According to r2SCAN meta-GGA, Ba$_{3}$Ge$_{2}$Si$_{2}$Se (Pnma) has an average volume per atom of 32 A^3/atom.

According to r2SCAN meta-GGA, Ir$_{3}$Pt$_{19}$Cu$_{2}$Si$_{12}$ (P-42m) has an average volume per atom of 15 A^3/atom.

According to r²SCAN+rVV10, K2Zn(N3)N (C2/m) has an average volume per atom of 18 A^3/atom.

At the HSE06+D3 level, C12As4N12BrF31 (P1) shows an average volume per atom of 14 A^3/atom.

According to DFT (PBEsol), RbCu$_{5}$Au$_{4}$Ge$_{4}$ (I4/mcm) has an average volume per atom of 17 A^3/atom.

At the r²SCAN+U level, Li2Mg3HfW2O12 (R3) shows an average volume per atom of 11 A^3/atom.

According to r²SCAN+rVV10, Bi$_{12}$MoO$_{20}$ (I23) has an average volume per atom of 16 A^3/atom.

According to HSE06 hybrid DFT, Sr$_{2}$HfO$_{4}$ (Pbam) has an average volume per atom of 15 A^3/atom.